At the TASK level, interstitial oxygen near the interface between amorphous HfO2 and the underlying amorphous SiO2 (host a-HfO2, depth from interface 2: 0.3 Å, bonded neighbors: 2 O at q = +2, 1 Hf and 1 Si at q = -2) (remark: one site in one model; shallow levels aren't counted; includes a wider rearrangement of the stack; probably a metastable form; its depth differs with its charge) shows a thermodynamically stable charge state with EF at the valence band maximum of amorphous HfO2 of 1 e and a charge state of lowest formation energy at the conduction band minimum of amorphous HfO2 of -2 e. At the HSE06 level, oxygen vacancy (V_O) close to the interface between amorphous HfO2 and amorphous Al2O3 (site with 1 Al and 2 Hf neighbors in amorphous Al2O3, 0.3 Å away from interface 2) (remark: one site in one model; shallow levels aren't counted; the defect moves or rebonds away from this site; a lower structure may be missing) shows a thermodynamically stable charge state with EF at the valence band maximum of amorphous HfO2 of 2 e and a charge state of lowest formation energy at the conduction band minimum of amorphous HfO2 of 0.00 e.